At the PBEsol level, Ga2Al5As4Bi3 [R3m] shows an average volume per atom of 26 A^3/atom.
At the LDA level, MgSc2Fe [P4/mmm] (-1% biaxial strain in the (001) plane) shows an average volume per atom of 18 A^3/atom.
According to BEEF-vdW, Fe$_4$Co$_2$PdNi$_3$ [#38] has a density of states N(E) averaged over approximately E$_F$ ± 0.2 eV of 0.770 states/eV per atom, a spin polarization near E$_F$ of -61.08 % and a largest atomic spin magnetic moment of 2.806 μB.
At the r2SCAN level, Sr3Ag4Si2 [C2/m] shows a ΔE$_f$ of -0.3 eV/atom.
According to r2SCAN, perovskite YCrO$_3$ (remark: not the ground state; doubtful: the result may have an error that comes from the set-up or the analysis) has an average electron effective mass of 1.58 m_0.
At the HSE06 level, Ca$_3$W$_2$N$_6$ [#139] shows a calculated band gap of 0.0 eV.
At the r2SCAN level, Pb$_2$MgZnTe$_4$ [#47] shows an average volume per atom of 30 A^3/atom.
According to HSE06+D3, CBrN [#129] (pressurized to 1 GPa) has a unit-cell edge length a of 4.783 Å, a length of lattice vector c of 5.719 Å, a ρ$_{calc}$ of 2.689 g/cm³, an average nearest-neighbour interatomic distance of 1.362 Å, a distance from carbon to the closest atom in its first coordination shell of 1.157 Å and a longest C–neighbour distance in the first coordination sphere of 1.157 Å. In experiments on CBrN (Pmmn) at ambient pressure, the density is 2.015 g/cm³ (293 K).
At the GLLB-SC level, Mg$_2$HgZnS$_4$ [#121] shows an average electron effective mass of 0.24 m_0.
At the MS2 level, TiS$_2$ [#136] shows a calculated band gap of 0.0 eV. Experimentally, TiS2 (CdI2 type, P-3m1) has a band gap of 0.3 eV (single crystal).
At the LDA level, SrNb$_6$O$_{16}$ [#38] (remark: doubtful: it includes the strain energy of another functional's geometry) shows a ΔE$_f$ of -3.0 eV/atom.
According to LDA, NbMoWReSe$_8$ [#25] (+1.5% (010) biaxial strain, out-of-plane dimension fixed) has a density of states N(E) averaged over approximately E$_F$ ± 0.4 eV of 0.411 states/eV per atom.